- bare (110) face of tungsten, reaction Ru(EtCp)2 → C14H17Ru* + H* (by C-H scission; Ru(EtCp)2 = bis(ethylcyclopentadienyl)ruthenium) at a full inhibitor layer of trimethoxy(propyl)silane (bound by Si(nPr)(OMe)3 → SiC5H13O2* + CH2O* + ½ H2; 2.0 per nm²), 1.48 nm² of surface per supercell: rev-vdW-DF2//r2SCAN+rVV10 (remark: not checked against measurements; the inhibitors move aside, over an unknown barrier) transition-state level, with the zero of energy at the separated reactants 0.55 eV, activation barrier relative to the adsorbed state 1.47 eV, ΔE_TS, inhibited minus uninhibited surface, each at its best site 4.00 eV, reaction energy to the adsorbed products, relative to the separated reactants -0.48 eV
- SiO2 (amorphous, low density), reaction Si-O + H2O → Si-OH + H-O of one molecule with one Si-O bond, one typical bond, r = 1.61 Å, θ(Si–O–Si) = 146°, nearest neighbors of attacked Si: 4 O, of leaving O: 2 Si: r2SCAN on r2SCAN+rVV10 geometries (remark: barely checked against measurements; the glass is a bond-switching model; probably about 0.2 eV too low, to judge by coupled cluster on molecules) barrier height ΔE‡ relative to the infinitely separated molecule and glass 1.38 eV, reaction barrier measured from the molecule's most stable state beside the bond 1.64 eV
- amorphous Ta2O5 surface with an OH density of 4.7 nm⁻², reaction O-H* + MoO2Cl2 → O-MoO2Cl* + HCl at a full inhibitor layer of butanethiol (bound by BuSH + OH* → C4H9S* + H2O; 3.1 per nm²), 1.27 nm² of surface per supercell: ωB97M-V//r2SCAN+rVV10 (remark: not checked against measurements; one patch of a glass that a learned potential made; the slab has a lower form) transition-state level, with the zero of energy at the separated reactants 0.13 eV, activation barrier relative to the adsorbed state 1.15 eV, ΔE_TS, inhibited minus uninhibited surface, each at its best site 1.25 eV, reaction energy to the adsorbed products, relative to the separated reactants -0.43 eV, ΔE, separated reactants → separated products -0.12 eV
- bare (0001) face of ruthenium, reaction Ru(tmm)(CO)3 → Ru(tmm)(CO)2* + CO* (Ru(tmm)(CO)3 = tricarbonyl(trimethylenemethane)ruthenium) at a full inhibitor layer of 1-hexyne (bound by BuCCH → C6H9* + ½ H2; 6.3 per nm²), less one molecule per cell,, 1.57 nm² of surface per supercell: rev-vdW-DF2//r2SCAN+rVV10 (remark: not checked against measurements; other bonds change too; the top may be a constrained point on the way into the layer) transition-state level, with the zero of energy at the separated reactants 3.51 eV, ΔE_TS, inhibited minus uninhibited surface, each at its best site 6.85 eV